## ZnMnF$_{4}$ (space group P2$_{1}$/c)
r²SCAN+U results
gap slope with pressure: -9.6 meV/GPa
theoretical gap slope with log volume: 0.97 eV
theoretical least direct gap slope with log volume: 0.72 eV
log moment slope with log volume: 0.04
hydrostatic bulk modulus: 100 GPa

## ZnSnSbAs (space group R3m)
r²SCAN+rVV10 results
gap slope with pressure: -14.2 meV/GPa
theoretical gap slope with log volume: 0.73 eV
theoretical least direct gap slope with log volume: -4.10 eV
hydrostatic bulk modulus: 51.8 GPa

## CdS$_{2}$O$_{3}$·2H$_{2}$O (space group P2$_{1}$/c)
r²SCAN+rVV10 results
gap slope with pressure: 108 meV/GPa
theoretical gap slope with log volume: -3.62 eV
theoretical least direct gap slope with log volume: -3.36 eV
hydrostatic bulk modulus: 33.6 GPa

## Ni$_{2}$GeF$_{8}$ (space group C2/m)
r²SCAN+U results
gap slope with pressure: 15.3 meV/GPa
theoretical gap slope with log volume: -1.33 eV
theoretical least direct gap slope with log volume: -1.36 eV
log moment slope with log volume: 0.02
hydrostatic bulk modulus: 86.7 GPa

## Li$_{4}$P$_{2}$S$_{6}$ (space group P$\bar{3}$m1)
DFT (r2SCAN) results
gap slope with pressure: -5.7 meV/GPa
theoretical gap slope with log volume: 0.21 eV
theoretical least direct gap slope with log volume: -0.06 eV
hydrostatic bulk modulus: 36.6 GPa

## BiAuSnTe3 (space group P21/m)
r²SCAN+rVV10 results
gap slope with pressure: -56.7 meV/GPa
theoretical gap slope with log volume: 1.70 eV
hydrostatic bulk modulus: 30.1 GPa

## CaSO$_{4}$ (space group Pmn2$_{1}$)
DFT (r2SCAN) results
gap slope with pressure: 85.1 meV/GPa
theoretical gap slope with log volume: -5.04 eV
theoretical least direct gap slope with log volume: -7.03 eV
hydrostatic bulk modulus: 59.3 GPa
experimental value: CaSO4 (anhydrite, Cmcm): bulk modulus 56.1 GPa (isotropic polycrystal average)

## CrVO$_{3}$ (space group R3c)
r²SCAN+U results
gap slope with pressure: -5.2 meV/GPa
theoretical gap slope with log volume: 1.19 eV
theoretical least direct gap slope with log volume: 1.08 eV
log moment slope with log volume: 0.32
hydrostatic bulk modulus: 229 GPa

## Pt3V2Se8 (space group Pbam)
DFT (r2SCAN) results
gap slope with pressure: -27.3 meV/GPa
theoretical gap slope with log volume: 0.87 eV
theoretical least direct gap slope with log volume: 1.13 eV
hydrostatic bulk modulus: 32.0 GPa

## Ag$_{2}$ScGaS$_{4}$ (space group I$\bar{4}$)
DFT (r2SCAN) results
gap slope with pressure: 2.7 meV/GPa
theoretical gap slope with log volume: -0.17 eV
theoretical least direct gap slope with log volume: -1.82 eV
hydrostatic bulk modulus: 63.8 GPa

## CsK$_{2}$PdF$_{5}$ (space group P4/mbm)
DFT (r2SCAN) results
gap slope with pressure: 20.4 meV/GPa
theoretical gap slope with log volume: -0.64 eV
theoretical least direct gap slope with log volume: -0.66 eV
hydrostatic bulk modulus: 31.5 GPa

## MgVO3 (space group Cmcm)
r²SCAN+U results
gap slope with pressure: 4.1 meV/GPa
theoretical gap slope with log volume: -0.49 eV
theoretical least direct gap slope with log volume: -0.40 eV
log moment slope with log volume: 0.27
hydrostatic bulk modulus: 120 GPa